Computed values

AlN(10-10), with one NH2 on each top Al and one H on each top N, N atom (in C3H10AlN2O; bonded to 2 H and N; accepting 2 H bonds from N) of the adsorbed product of the step N-AlMe(OiPr)* + N2H4 → N-Al(OiPr)(NHNH2)* + CH4 (earlier: AlMe2(OiPr) monomer binds at N-H and loses Me as CH4), coverage 1.08 per nm² by HSE06 ΔSCF on r2SCAN+rVV10 geometries (remark: not checked against measurements; the product may have lower forms) → chemical shift ΔE$_{b}$ of the nitrogen 1s binding energy relative to nitrogen bonded to 2 hydrogen atoms and to nitrogen in N$_{2}$H$_{4}$ vapour -1.55 eV